orthorhombic Mg₄YAg(001) surface (space group Pmma, #51), 7.6 Å thick film
functional: r2SCAN
mean distance to the nearest neighbour: 2.898 Å
distance between the film's outermost nuclei: 5.722 Å
shortest distance between two atoms: 2.808 Å

TiNb2Si5Ge (space group C2)
functional: r2SCAN+SOC
volume: 14.6 Å³ per atom

triclinic Fe₂Pd₅ (space group P1̄, #2), Al on the Fe site (Al_Fe), substituted fraction x = 1/8
functional: MACE-MPA-0 (machine-learned potential)
substitution energy: -1.95 eV

hexagonal Sc₂TiB₆(101̄0) surface (space group P6/mmm, #191), 13.9 Å thick film
functional: PBEsol
work function: 3.61 eV